Task: estimate the optB88-vdW//rev-vdW-DF2 result for SiCl<sub>3</sub>I_ads → SiCl<sub>3</sub>_ads + I_ads on silicon-terminated TiSi<sub>2</sub>(111) with the C54 structure (remark: the same calculation in rev-vdW-DF2 missed its lab check).
Answer: reaction barrier measured from the adsorbed reactant 0.28 eV and TS energy vs. gas-phase reactant -0.30 eV

Task: estimate the optB88-vdW//rev-vdW-DF2 result for the reaction CH3C* → CH3* + C* on Mo(321) (remark: the same calculation in rev-vdW-DF2 missed its lab check).
Answer: reaction barrier measured from the adsorbed reactant 1.09 eV

Q: What does RPBE//rev-vdW-DF2 give for OH* → H* + O* on Al/Co-terminated CoAl(110)?
A: The reaction barrier measured from the adsorbed reactant is 0.81 eV.

Task: estimate the r2SCAN+rVV10//rev-vdW-DF2 result for the reaction IrO(MeCp)* → Ir(MeCp)* + O* on Ir(111) (remark: the same calculation in rev-vdW-DF2 missed its lab check).
Answer: reaction barrier measured from the adsorbed reactant 0.54 eV

Task: estimate the r2SCAN+rVV10//rev-vdW-DF2 result for the surface reaction COH* → CO* + H* on the Si-terminated IrSi(011) surface (axes b < a < c) (remark: the same calculation in rev-vdW-DF2 missed its lab check).
Answer: reaction barrier measured from the adsorbed reactant 0.50 eV

Task: estimate the rev-vdW-DF2 result for the reaction Ru(Cp)* → Ru(cyclo[CCHCHCHCH])* + H* on Ru(10-15) (remark: this method missed its lab check; the barrier may be far too high, as the path may not begin at the reactant's lowest pose).
Answer: reaction barrier measured from the adsorbed reactant 1.00 eV

Q: What does optB88-vdW//rev-vdW-DF2 give for the reaction Ir(CH2CHCH2)* → Ir* + CH2CHCH2* on Al/Ir-terminated IrAl(110) (remark: the same calculation in rev-vdW-DF2 missed its lab check; DFT didn't follow the whole path)?
A: The reaction barrier measured from the adsorbed reactant is 1.50 eV.

Q: What does rev-vdW-DF2 give for the reaction Al(acac)* → Al* + acac* on Al/Rh-terminated RhAl(110) (acac: acetylacetonate) (remark: this method missed its lab check; the saddle has no imaginary mode on a rigid slab; the barrier may be too low, as DFT didn't follow the whole path; DFT didn't follow the whole path)?
A: The reaction barrier measured from the adsorbed reactant is 2.22 eV.

Q: What does RPBE//rev-vdW-DF2 give for the reaction Co(EtCp)2* → Co(EtCp)* + (EtCp)* on Si-terminated CoSi2(111) (remark: the saddle is mainly another motion than the bond's breaking)?
A: The reaction barrier measured from the adsorbed reactant is 2.23 eV and the TS energy vs. gas-phase reactant is 1.66 eV.

Task: estimate the r2SCAN+rVV10//rev-vdW-DF2 result for the reaction CO* → C* + O* on Mo/Si-terminated tetragonal MoSi2(110) (remark: the same calculation in rev-vdW-DF2 missed its lab check; a much lower path may exist).
Answer: reaction barrier measured from the adsorbed reactant 1.69 eV and TS energy vs. gas-phase reactant -0.39 eV

Q: What does RPBE//rev-vdW-DF2 give for the reaction SiH3OC(CH3)(CHC(CH3)(O))* → SiH2OC(CH3)(CHC(CH3)(O))* + H* on Si-terminated PtSi(011) (axes b < a < c) (remark: a lower, chelated state may have been missed)?
A: The reaction barrier measured from the adsorbed reactant is 0.42 eV.

Q: What does RPBE//rev-vdW-DF2 give for SiH<sub>3</sub>N(CH<sub>3</sub>)<sub>2</sub>(a) → SiH<sub>2</sub>N(CH<sub>3</sub>)<sub>2</sub>(a) + H(a) on the Si-terminated (10-12) face of NbSi<sub>2</sub> (remark: it probably has a faster way to split)?
A: The reaction barrier measured from the adsorbed reactant is 0.08 eV and the TS energy vs. gas-phase reactant is -0.47 eV.

Task: estimate the RPBE//rev-vdW-DF2 result for the dissociation step *CH<sub>3</sub>NCH → *CH<sub>3</sub>N + *CH on the (100) facet of TiN terminated by both N and Ti.
Answer: reaction barrier measured from the adsorbed reactant 1.70 eV

Q: What does optB88-vdW//rev-vdW-DF2 give for the decomposition of adsorbed Al(CH<sub>3</sub>CH(CH<sub>2</sub>)CH<sub>3</sub>)Br to adsorbed AlBr and CH<sub>3</sub>CH(CH<sub>2</sub>)CH<sub>3</sub> on the Al/Sc termination of Al<sub>3</sub>Sc(111) (remark: the same calculation in rev-vdW-DF2 missed its lab check)?
A: The reaction barrier measured from the adsorbed reactant is 1.21 eV.

Task: estimate the optB88-vdW//rev-vdW-DF2 result for the surface reaction MoO(NH<sub>2</sub>)Cl<sub>2</sub>(ads) → MoO(HCl)(NH)Cl(ads) on Mo/N-terminated β-Mo<sub>2</sub>N(001) (remark: the same calculation in rev-vdW-DF2 missed its lab check).
Answer: reaction barrier measured from the adsorbed reactant 2.82 eV

Q: What does RPBE//rev-vdW-DF2 give for Si<sub>3</sub>H<sub>8</sub>(a) → SiH<sub>3</sub>SiH<sub>2</sub>SiH<sub>2</sub>(a) + H(a) on the Si-terminated (111) face of NiSi<sub>2</sub> (remark: the reactant is unbound in this method, so this means little)?
A: The reaction barrier measured from the adsorbed reactant is 0.87 eV.

Task: estimate the RPBE//rev-vdW-DF2 result for the bond scission of adsorbed NH<sub>3</sub> that gives NH<sub>2</sub>* and H* on tungsten (110).
Answer: reaction barrier measured from the adsorbed reactant 1.00 eV and TS energy vs. gas-phase reactant 0.24 eV

Task: estimate the rev-vdW-DF2 result for the fragmentation of adsorbed CHCC into CH and C2 adspecies on Si-terminated TaSi<sub>2</sub>(10-12) (remark: this method missed its lab check; the surface itself rearranges).
Answer: reaction barrier measured from the adsorbed reactant 1.44 eV

Q: What does r2SCAN+rVV10//rev-vdW-DF2 give for the bond-breaking step that turns adsorbed HCN into adsorbed CN plus hydrogen adatom on Co/Si-terminated CoSi(100) (remark: the same calculation in rev-vdW-DF2 missed its lab check; the slab's lower magnetic state isn't used)?
A: The reaction barrier measured from the adsorbed reactant is 0.61 eV and the TS energy vs. gas-phase reactant is -0.87 eV.

Task: estimate the optB88-vdW//rev-vdW-DF2 result for the SiHI<sub>3</sub>* → SiI<sub>3</sub>* + H* step on the Ni-terminated δ-Ni<sub>2</sub>Si(100) slab (axes b < a < c) (remark: the same calculation in rev-vdW-DF2 missed its lab check; it probably has a faster way to split).
Answer: reaction barrier measured from the adsorbed reactant 0.02 eV and TS energy vs. gas-phase reactant -2.31 eV

Task: estimate the optB88-vdW//rev-vdW-DF2 result for the reaction Al(CH3CH(CH2)CH3)2Cl* → Al(CH3CH(CH2)CH3)Cl* + CH3CH(CH2)CH3* on Al-terminated θ-CuAl2(001) (remark: the same calculation in rev-vdW-DF2 missed its lab check).
Answer: reaction barrier measured from the adsorbed reactant 0.58 eV and TS energy vs. gas-phase reactant -1.17 eV

Q: What does RPBE//rev-vdW-DF2 give for the reaction Al(EtCp)Cl2* → Al(EtCp)Cl* + Cl* on Al/Ni-terminated NiAl(110)?
A: The reaction barrier measured from the adsorbed reactant is 0.22 eV and the TS energy vs. gas-phase reactant is 0.03 eV.

Task: estimate the rev-vdW-DF2 result for the bond scission of adsorbed SiHCl<sub>2</sub> that gives SiHCl* and Cl* on rhodium (111) (remark: this method missed its lab check).
Answer: reaction barrier measured from the adsorbed reactant 0.05 eV

Q: What does optB88-vdW//rev-vdW-DF2 give for the surface reaction AlI(ads) → Al(ads) + I(ads) on Cu(111) (remark: the same calculation in rev-vdW-DF2 missed its lab check; an earlier saddle may be higher)?
A: The reaction barrier measured from the adsorbed reactant is 0.30 eV and the TS energy vs. gas-phase reactant is -1.88 eV.